Relaxed structures from a DFT study of Si3H8 adsorbed on Ni-terminated δ-Ni2Si(100) (axes b < a < c) precovered with 5.7 Cl per nm²

They can include metastable forms and reference structures, such as a clean host or a free molecule. Learned potentials proposed many of the starting structures, and made any amorphous part.

A slab (Cl6H8Ni48Si27), relaxed in rev-vdW-DF2 with the first 32 atoms held:
89
Lattice="10.2355 0 0 -0.551 10.2207 0 0 0 27.5" pbc="T T F"
Ni 0.311 1.679 6
Ni 7.85 4.234 6
Ni 5.154 6.789 6
Ni 2.457 9.344 6
Ni 4.737 0.949 6.646
Ni 2.041 3.504 6.646
Ni 9.58 6.059 6.646
Ni 6.883 8.614 6.646
Si 9.008 0.055 6.872
Si 6.311 2.61 6.872
Si 3.615 5.165 6.872
Si 0.918 7.72 6.872
Si 2.542 1.332 7.232
Si -0.155 3.887 7.232
Si 7.384 6.443 7.232
Si 4.687 8.998 7.232
Ni 8.507 2.226 7.459
Ni 5.81 4.782 7.459
Ni 3.114 7.337 7.459
Ni 0.417 9.892 7.459
Ni 6.777 0.401 8.104
Ni 4.081 2.956 8.104
Ni 1.384 5.511 8.104
Ni 8.923 8.067 8.104
Ni 0.762 2.154 8.508
Ni 8.3 4.709 8.508
Ni 5.604 7.264 8.508
Ni 2.907 9.819 8.508
Ni 9.268 0.329 9.154
Ni 6.571 2.884 9.154
Ni 3.874 5.439 9.154
Ni 1.178 7.994 9.154
Si 4.991 1.216 9.311
Si 2.294 3.766 9.278
Si 9.829 6.322 9.291
Si 7.131 8.881 9.278
Si 8.745 2.488 9.755
Si 6.059 5.034 9.755
Si 3.368 7.593 9.779
Si 0.659 10.16 9.779
Ni 2.794 1.599 9.901
Ni 0.087 4.142 9.892
Ni 7.625 6.697 9.892
Ni 4.94 9.264 9.901
Ni 1.809 5.943 10.543
Ni 9.331 8.514 10.543
Ni 7.199 0.888 10.59
Ni 4.545 3.403 10.59
Ni 7.886 4.272 11.021
Ni 0.306 1.73 11.085
Ni 5.205 6.787 11.085
Ni 2.492 9.381 11.059
Ni 2.03 3.486 11.517
Ni 9.552 6.03 11.538
Ni 6.866 8.603 11.517
Ni 4.727 0.938 11.571
Si 8.954 0.051 11.907
Si 3.614 5.111 11.907
Si 0.877 7.677 11.863
Si 6.246 2.541 12.02
Si 2.478 1.28 12.219
Si 4.639 8.931 12.219
Si -0.142 3.874 12.251
Si 7.37 6.455 12.251
Ni 3.071 7.274 12.328
Ni 0.356 9.846 12.329
Ni 8.456 2.263 12.419
Ni 5.85 4.733 12.419
Ni 1.415 5.534 12.991
Ni 8.943 8.099 12.991
Ni 6.88 0.357 13.085
Ni 4.031 3.056 13.085
H 8.436 2.967 13.838
H 6.554 4.751 13.838
H 7.873 0.063 14.298
H 3.685 4.032 14.299
Cl 2.89 1.497 14.386
Cl 4.832 9.355 14.386
Cl 0.335 4.258 14.486
Cl 2.546 6.873 14.489
Cl 7.727 6.952 14.486
Cl -0.014 9.299 14.489
Si 8.005 1.657 14.708
Si 5.27 4.25 14.708
H 9.258 1.443 15.489
H 4.989 5.489 15.489
Si 6.303 2.6 16.025
H 5.323 1.567 16.475
H 6.915 3.247 17.229

A slab (Cl6H8Ni48Si27), relaxed in rev-vdW-DF2 with the first 32 atoms held:
89
Lattice="10.2355 0 0 -0.551 10.2207 0 0 0 27.5" pbc="T T F"
Ni 0.311 1.679 6
Ni 7.85 4.234 6
Ni 5.154 6.789 6
Ni 2.457 9.344 6
Ni 4.737 0.949 6.646
Ni 2.041 3.504 6.646
Ni 9.58 6.059 6.646
Ni 6.883 8.614 6.646
Si 9.008 0.055 6.872
Si 6.311 2.61 6.872
Si 3.615 5.165 6.872
Si 0.918 7.72 6.872
Si 2.542 1.332 7.232
Si -0.155 3.887 7.232
Si 7.384 6.443 7.232
Si 4.687 8.998 7.232
Ni 8.507 2.226 7.459
Ni 5.81 4.782 7.459
Ni 3.114 7.337 7.459
Ni 0.417 9.892 7.459
Ni 6.777 0.401 8.104
Ni 4.081 2.956 8.104
Ni 1.384 5.511 8.104
Ni 8.923 8.067 8.104
Ni 0.762 2.154 8.508
Ni 8.3 4.709 8.508
Ni 5.604 7.264 8.508
Ni 2.907 9.819 8.508
Ni 9.268 0.329 9.154
Ni 6.571 2.884 9.154
Ni 3.874 5.439 9.154
Ni 1.178 7.994 9.154
Si 4.992 1.209 9.286
Si 2.287 3.77 9.286
Si 9.827 6.321 9.289
Si 7.134 8.876 9.295
Si 6.061 5.047 9.743
Si 8.732 2.491 9.785
Si 3.364 7.582 9.782
Si 0.671 10.161 9.764
Ni 2.797 1.599 9.901
Ni 0.075 4.142 9.904
Ni 7.63 6.699 9.921
Ni 4.936 9.244 9.903
Ni 1.806 5.948 10.546
Ni 7.196 0.854 10.561
Ni 4.529 3.422 10.551
Ni 9.361 8.525 10.552
Ni 0.31 1.687 11.048
Ni 2.474 9.359 11.043
Ni 7.822 4.266 11.113
Ni 5.196 6.788 11.076
Ni 4.745 0.877 11.516
Ni 1.96 3.486 11.518
Ni 9.55 6.047 11.533
Ni 6.879 8.578 11.541
Si 8.983 0.015 11.895
Si 3.554 5.074 11.949
Si 0.883 7.69 11.887
Si 6.225 2.573 11.998
Si 2.527 1.312 12.201
Si 10.008 3.862 12.261
Si 7.344 6.395 12.29
Ni 3.084 7.282 12.322
Si 4.667 8.936 12.261
Ni 8.449 2.189 12.368
Ni 0.42 9.888 12.428
Ni 5.73 4.755 12.519
Ni 4.028 2.903 12.891
Ni 6.799 0.408 13.01
Ni 1.391 5.533 12.999
Ni 8.988 8.127 13.005
H 5.702 5.265 14.028
H 3.93 2.558 14.394
Cl 0.157 4.268 14.431
Cl 4.997 9.368 14.435
Cl 8.184 1.477 14.498
Cl 2.597 6.832 14.477
Cl 7.821 6.878 14.461
Cl 0.013 9.349 14.534
Si 5.065 3.868 14.679
H 6.267 3.132 15.171
H 2.497 4.611 16.484
Si 3.98 4.606 16.635
H 4.471 5.95 17.064
H 4.34 1.592 17.527
Si 4.641 2.923 18.139
H 6.112 3.015 18.379
H 3.921 3.03 19.442

A slab (Cl6H8Ni48Si27), relaxed in rev-vdW-DF2 with the first 32 atoms held:
89
Lattice="10.2355 0 0 -0.551 10.2207 0 0 0 27.5" pbc="T T F"
Ni 0.311 1.679 6
Ni 7.85 4.234 6
Ni 5.154 6.789 6
Ni 2.457 9.344 6
Ni 4.737 0.949 6.646
Ni 2.041 3.504 6.646
Ni 9.58 6.059 6.646
Ni 6.883 8.614 6.646
Si 9.008 0.055 6.872
Si 6.311 2.61 6.872
Si 3.615 5.165 6.872
Si 0.918 7.72 6.872
Si 2.542 1.332 7.232
Si -0.155 3.887 7.232
Si 7.384 6.443 7.232
Si 4.687 8.998 7.232
Ni 8.507 2.226 7.459
Ni 5.81 4.782 7.459
Ni 3.114 7.337 7.459
Ni 0.417 9.892 7.459
Ni 6.777 0.401 8.104
Ni 4.081 2.956 8.104
Ni 1.384 5.511 8.104
Ni 8.923 8.067 8.104
Ni 0.762 2.154 8.508
Ni 8.3 4.709 8.508
Ni 5.604 7.264 8.508
Ni 2.907 9.819 8.508
Ni 9.268 0.329 9.154
Ni 6.571 2.884 9.154
Ni 3.874 5.439 9.154
Ni 1.178 7.994 9.154
Si 4.993 1.215 9.296
Si 2.294 3.769 9.289
Si 9.827 6.324 9.281
Si 7.134 8.882 9.299
Si 6.059 5.045 9.739
Si 8.75 2.488 9.767
Si 3.362 7.589 9.781
Si 0.664 10.152 9.765
Ni 2.8 1.601 9.889
Ni 0.088 4.146 9.893
Ni 7.625 6.701 9.906
Ni 4.935 9.255 9.893
Ni 1.819 5.939 10.55
Ni 9.33 8.52 10.55
Ni 7.211 0.859 10.581
Ni 4.536 3.429 10.606
Ni 0.364 1.709 11.04
Ni 7.853 4.277 11.063
Ni 5.192 6.776 11.079
Ni 2.487 9.379 11.06
Ni 4.729 0.929 11.544
Ni 2.045 3.485 11.536
Ni 9.553 6.055 11.524
Ni 6.835 8.6 11.55
Si 8.944 0.005 11.944
Si 6.28 2.566 11.93
Si 0.877 7.683 11.877
Si 3.59 5.111 11.974
Si 2.488 1.27 12.205
Si -0.152 3.907 12.228
Si 4.623 8.952 12.224
Ni 8.527 2.213 12.336
Si 7.353 6.434 12.264
Ni 3.065 7.296 12.336
Ni 0.364 9.839 12.346
Ni 5.797 4.744 12.478
Ni 1.402 5.568 13.001
Ni 8.925 8.102 13.006
Ni 6.786 0.451 13.082
Ni 4.051 2.942 13.078
H 9.089 2.351 13.819
H 5.6 5.328 13.876
Cl 2.556 1.776 14.382
Cl 4.768 9.432 14.395
H 7.58 0.478 14.481
Cl 0.129 4.46 14.476
Cl 2.754 6.686 14.505
Cl 7.739 6.895 14.488
Cl -0.082 9.339 14.515
Si 7.685 2.102 14.578
Si 5.995 3.789 14.576
H 4.677 2.973 14.67
H 5.967 4.486 15.905
H 10.09 1.427 16.589
Si 8.73 2.024 16.701
H 8.805 3.419 17.224
H 7.871 1.202 17.604

A slab (Cl6H8Ni48Si27), relaxed in rev-vdW-DF2 with the first 32 atoms held:
89
Lattice="10.2355 0 0 -0.551 10.2207 0 0 0 27.5" pbc="T T F"
Ni 0.311 1.679 6
Ni 7.85 4.234 6
Ni 5.154 6.789 6
Ni 2.457 9.344 6
Ni 4.737 0.949 6.646
Ni 2.041 3.504 6.646
Ni 9.58 6.059 6.646
Ni 6.883 8.614 6.646
Si 9.008 0.055 6.872
Si 6.311 2.61 6.872
Si 3.615 5.165 6.872
Si 0.918 7.72 6.872
Si 2.542 1.332 7.232
Si -0.155 3.887 7.232
Si 7.384 6.443 7.232
Si 4.687 8.998 7.232
Ni 8.507 2.226 7.459
Ni 5.81 4.782 7.459
Ni 3.114 7.337 7.459
Ni 0.417 9.892 7.459
Ni 6.777 0.401 8.104
Ni 4.081 2.956 8.104
Ni 1.384 5.511 8.104
Ni 8.923 8.067 8.104
Ni 0.762 2.154 8.508
Ni 8.3 4.709 8.508
Ni 5.604 7.264 8.508
Ni 2.907 9.819 8.508
Ni 9.268 0.329 9.154
Ni 6.571 2.884 9.154
Ni 3.874 5.439 9.154
Ni 1.178 7.994 9.154
Si 4.995 1.21 9.286
Si 2.288 3.774 9.287
Si 9.83 6.332 9.322
Si 7.144 8.88 9.338
Si 8.738 2.475 9.78
Si 6.056 5.042 9.772
Si 3.35 7.583 9.777
Si 0.663 10.153 9.753
Ni 2.787 1.59 9.877
Ni 0.079 4.145 9.893
Ni 7.637 6.709 9.945
Ni 4.935 9.246 9.901
Ni 4.491 3.39 10.549
Ni 7.212 0.839 10.575
Ni 1.8 5.965 10.569
Ni 9.382 8.561 10.629
Ni 7.917 4.276 11.027
Ni 5.193 6.865 11.02
Ni 2.457 9.332 11.048
Ni 0.292 1.676 11.051
Ni 4.73 0.871 11.514
Ni 1.956 3.488 11.515
Ni 9.589 6.026 11.57
Ni 6.859 8.621 11.602
Si 6.229 2.551 11.945
Si 3.555 5.08 11.939
Si 0.878 7.697 12.039
Si 8.985 0 12.071
Si 2.545 1.334 12.153
Ni 5.762 4.739 12.206
Si 10.023 3.842 12.268
Si 7.415 6.494 12.306
Si 4.65 8.945 12.28
Ni 8.447 2.194 12.372
Ni 3.092 7.276 12.362
Ni 0.426 9.903 12.519
Ni 4.021 2.902 12.917
Ni 6.776 0.44 13.045
Ni 1.424 5.515 13.037
Ni 8.991 8.069 13.049
H 1.819 0.514 13.522
Cl 6.518 5.582 14.174
H 8.791 7.016 14.255
Cl 0.19 4.204 14.437
Cl 4.929 9.409 14.442
Cl 7.795 1.866 14.528
Cl 2.731 6.675 14.523
Si 0.05 9.657 14.82
Cl 3.479 2.365 14.894
H 0.174 0.776 15.32
H 1.362 9.254 15.412
Si 8.755 8.049 15.495
H 7.334 8.451 15.703
H 0.706 6.212 16.889
H 8.676 5.299 17.118
Si 9.509 6.537 17.126
H 9.357 7.231 18.439

A slab (Cl6H8Ni48Si27), relaxed in rev-vdW-DF2 with the first 32 atoms held:
89
Lattice="10.2355 0 0 -0.551 10.2207 0 0 0 27.5" pbc="T T F"
Ni 0.311 1.679 6
Ni 7.85 4.234 6
Ni 5.154 6.789 6
Ni 2.457 9.344 6
Ni 4.737 0.949 6.646
Ni 2.041 3.504 6.646
Ni 9.58 6.059 6.646
Ni 6.883 8.614 6.646
Si 9.008 0.055 6.872
Si 6.311 2.61 6.872
Si 3.615 5.165 6.872
Si 0.918 7.72 6.872
Si 2.542 1.332 7.232
Si -0.155 3.887 7.232
Si 7.384 6.443 7.232
Si 4.687 8.998 7.232
Ni 8.507 2.226 7.459
Ni 5.81 4.782 7.459
Ni 3.114 7.337 7.459
Ni 0.417 9.892 7.459
Ni 6.777 0.401 8.104
Ni 4.081 2.956 8.104
Ni 1.384 5.511 8.104
Ni 8.923 8.067 8.104
Ni 0.762 2.154 8.508
Ni 8.3 4.709 8.508
Ni 5.604 7.264 8.508
Ni 2.907 9.819 8.508
Ni 9.268 0.329 9.154
Ni 6.571 2.884 9.154
Ni 3.874 5.439 9.154
Ni 1.178 7.994 9.154
Si 4.991 1.21 9.294
Si 2.29 3.767 9.295
Si 9.827 6.326 9.291
Si 7.134 8.88 9.294
Si 8.751 2.497 9.771
Si 6.054 5.052 9.766
Si 3.371 7.595 9.764
Si 0.673 10.151 9.775
Ni 2.789 1.587 9.9
Ni 0.086 4.148 9.9
Ni 7.628 6.707 9.911
Ni 4.938 9.256 9.914
Ni 4.514 3.405 10.523
Ni 1.81 5.969 10.523
Ni 7.23 0.863 10.575
Ni 9.358 8.543 10.571
Ni 0.303 1.674 11.045
Ni 7.845 4.255 11.075
Ni 5.176 6.815 11.105
Ni 2.483 9.339 11.074
Ni 4.746 0.893 11.537
Ni 1.993 3.454 11.534
Ni 9.525 6.064 11.533
Ni 6.878 8.609 11.54
Si 8.985 0.032 11.948
Si 6.272 2.56 11.924
Si 3.543 5.09 11.917
Si 0.873 7.678 11.919
Si 2.553 1.309 12.22
Si -0.18 3.897 12.222
Si 7.327 6.411 12.267
Si 4.664 8.941 12.277
Ni 5.748 4.731 12.388
Ni 3.067 7.274 12.393
Ni 0.423 9.884 12.442
Ni 8.498 2.231 12.455
Ni 4.058 2.92 12.923
Ni 1.348 5.488 12.924
Ni 6.817 0.439 13.033
Ni 8.963 8.111 13.026
Cl 7.735 6.802 14.421
Cl 5.037 9.355 14.44
Cl 5.15 4.043 14.496
Cl 2.411 6.636 14.499
Cl 8.01 1.693 14.562
Cl -0.085 9.375 14.55
H 4.962 6.691 16.269
H 8.033 4.716 16.69
H 8.066 8.694 16.859
Si 5.673 6.689 17.586
H 6.069 9.866 17.573
H 6.174 3.525 17.698
Si 7.007 4.763 17.775
Si 6.923 8.664 17.821
H 4.631 6.656 18.662
H 7.716 4.782 19.09
H 7.472 8.747 19.208

A slab (Cl6H8Ni48Si27), relaxed in rev-vdW-DF2 with the first 32 atoms held:
89
Lattice="10.2355 0 0 -0.551 10.2207 0 0 0 27.5" pbc="T T F"
Ni 0.311 1.679 6
Ni 7.85 4.234 6
Ni 5.154 6.789 6
Ni 2.457 9.344 6
Ni 4.737 0.949 6.646
Ni 2.041 3.504 6.646
Ni 9.58 6.059 6.646
Ni 6.883 8.614 6.646
Si 9.008 0.055 6.872
Si 6.311 2.61 6.872
Si 3.615 5.165 6.872
Si 0.918 7.72 6.872
Si 2.542 1.332 7.232
Si -0.155 3.887 7.232
Si 7.384 6.443 7.232
Si 4.687 8.998 7.232
Ni 8.507 2.226 7.459
Ni 5.81 4.782 7.459
Ni 3.114 7.337 7.459
Ni 0.417 9.892 7.459
Ni 6.777 0.401 8.104
Ni 4.081 2.956 8.104
Ni 1.384 5.511 8.104
Ni 8.923 8.067 8.104
Ni 0.762 2.154 8.508
Ni 8.3 4.709 8.508
Ni 5.604 7.264 8.508
Ni 2.907 9.819 8.508
Ni 9.268 0.329 9.154
Ni 6.571 2.884 9.154
Ni 3.874 5.439 9.154
Ni 1.178 7.994 9.154
Si 4.99 1.207 9.289
Si 2.286 3.77 9.292
Si 9.827 6.325 9.302
Si 7.135 8.876 9.305
Si 8.74 2.486 9.778
Si 6.058 5.045 9.753
Si 3.36 7.584 9.777
Si 0.662 10.151 9.777
Ni 2.784 1.588 9.909
Ni 0.085 4.141 9.905
Ni 7.626 6.698 9.924
Ni 4.928 9.251 9.906
Ni 4.509 3.408 10.53
Ni 9.338 8.505 10.536
Ni 7.239 0.829 10.572
Ni 1.788 5.995 10.572
Ni 0.308 1.747 11.067
Ni 7.842 4.258 11.089
Ni 5.178 6.785 11.091
Ni 2.524 9.343 11.065
Ni 4.737 0.906 11.53
Ni 1.997 3.505 11.533
Ni 9.561 6.013 11.539
Ni 6.838 8.596 11.543
Si 6.258 2.56 11.909
Si 3.569 5.112 11.905
Si 0.856 7.681 12.01
Si 8.422 10.212 12.015
Si 2.547 1.339 12.236
Ni 0.415 9.889 12.2
Si -0.207 3.854 12.274
Si 7.331 6.388 12.27
Si 4.654 8.948 12.277
Ni 8.456 2.19 12.388
Ni 5.759 4.729 12.441
Ni 3.079 7.284 12.394
Ni 4.064 2.938 12.932
Ni 8.925 8.067 12.887
Ni 6.777 0.435 13.033
Ni 1.402 5.532 13.035
Cl 0.191 4.221 14.439
Cl 7.841 6.921 14.444
Cl 4.99 9.372 14.443
Cl 8.013 1.652 14.538
Cl 5.121 4.054 14.537
Cl 2.586 6.791 14.545
H 0.704 9.551 15.637
H 3.954 1.618 16.364
Si 0.135 9.515 17.025
H 9.735 0.203 17.052
H -0.322 8.122 17.306
H 2.222 2.989 17.355
Si 3.284 1.979 17.652
Si 2.307 0.044 18.546
H 4.292 2.592 18.567
H 2.804 9.215 18.74
H 1.673 0.323 19.872

A slab (Cl6H8Ni48Si27), relaxed in rev-vdW-DF2 with the first 32 atoms held:
89
Lattice="10.2355 0 0 -0.551 10.2207 0 0 0 27.5" pbc="T T F"
Ni 0.311 1.679 6
Ni 7.85 4.234 6
Ni 5.154 6.789 6
Ni 2.457 9.344 6
Ni 4.737 0.949 6.646
Ni 2.041 3.504 6.646
Ni 9.58 6.059 6.646
Ni 6.883 8.614 6.646
Si 9.008 0.055 6.872
Si 6.311 2.61 6.872
Si 3.615 5.165 6.872
Si 0.918 7.72 6.872
Si 2.542 1.332 7.232
Si -0.155 3.887 7.232
Si 7.384 6.443 7.232
Si 4.687 8.998 7.232
Ni 8.507 2.226 7.459
Ni 5.81 4.782 7.459
Ni 3.114 7.337 7.459
Ni 0.417 9.892 7.459
Ni 6.777 0.401 8.104
Ni 4.081 2.956 8.104
Ni 1.384 5.511 8.104
Ni 8.923 8.067 8.104
Ni 0.762 2.154 8.508
Ni 8.3 4.709 8.508
Ni 5.604 7.264 8.508
Ni 2.907 9.819 8.508
Ni 9.268 0.329 9.154
Ni 6.571 2.884 9.154
Ni 3.874 5.439 9.154
Ni 1.178 7.994 9.154
Si 4.986 1.212 9.312
Si 2.3 3.764 9.3
Si 9.831 6.324 9.286
Si 7.128 8.887 9.299
Si 8.743 2.477 9.771
Si 6.048 5.031 9.772
Si 3.351 7.587 9.768
Si 0.654 10.143 9.769
Ni 2.774 1.58 9.915
Ni 0.089 4.145 9.889
Ni 7.628 6.7 9.889
Ni 4.923 9.243 9.916
Ni 7.148 0.848 10.535
Ni 4.507 3.351 10.536
Ni 1.839 5.947 10.583
Ni 9.333 8.544 10.582
Ni 0.365 1.678 11.079
Ni 7.924 4.312 11.062
Ni 5.149 6.843 11.08
Ni 2.452 9.338 11.081
Ni 4.685 0.894 11.541
Ni 1.995 3.491 11.528
Ni 9.58 6.059 11.522
Ni 6.873 8.567 11.528
Si 0.878 7.677 11.928
Si 8.944 0.012 12.009
Si 3.576 5.098 12.01
Ni 8.463 2.204 12.16
Si 6.235 2.529 12.151
Si -0.187 3.864 12.245
Ni 5.79 4.736 12.163
Si 7.363 6.409 12.244
Si 2.485 1.281 12.265
Si 4.639 8.939 12.266
Ni 3.067 7.293 12.449
Ni 0.376 9.843 12.446
Ni 6.787 0.376 12.897
Ni 4.056 2.964 12.9
Ni 1.387 5.521 13.047
Ni 8.935 8.069 13.045
Cl 0.108 4.181 14.429
Cl 7.668 6.723 14.427
Cl 2.971 1.805 14.452
Cl 5.144 9.454 14.455
Cl 2.582 6.744 14.579
Cl -0.152 9.336 14.576
H 5.583 4.305 15.879
H 8.127 1.665 16.449
Si 5.28 4.41 17.345
H 4.835 5.806 17.634
H 4.162 3.468 17.652
Si 7.924 1.689 17.933
H 6.888 0.67 18.279
H 8.28 4.821 18.281
H 9.209 1.316 18.595
Si 7.197 3.828 18.57
H 6.91 3.866 20.037
